Within LDA, wurtzite GaN with Be on 25% of the cation sites and Sn on 25% of the cation sites (stress-free, one quasi-random Ga24Be12Sn12N48 cell, uniform polarization reversal through the layered hexagonal structure) (remark: the same calculation in r2SCAN+rVV10 missed its lab check; real films switch at far lower fields) is found to have an intrinsic Ec from the steepest slope of the path (forward) of 31.7 MV/cm and an ideal coercive field from the steepest point of the switching energy profile, backward of 30.7 MV/cm.
Within HSE, the Al-W pair (Al_Hf–W_Hf) in monoclinic HfO2 (space group P2_1/c) (charge -1, spin 1, about C1 symmetry, nucleus: O with 1 W at 2.14 Å and 3 Hf at 2.15 to 2.26 Å, 2.14 Å from the atom with the most spin) is found to have a ¹⁷O Fermi contact term of 0.65 MHz, a ¹⁷O anisotropic HFCC A_aniso (A∥ = A_iso + 2A_aniso) of 2.30 MHz, an e²qQ/h for ¹⁷O of -1.95 MHz, a ηQ of 0.17, a net spin within the atom's Voronoi cell of 0.066 electrons and an atomic p spin population ρp (PAW sphere) of 0.017 electrons.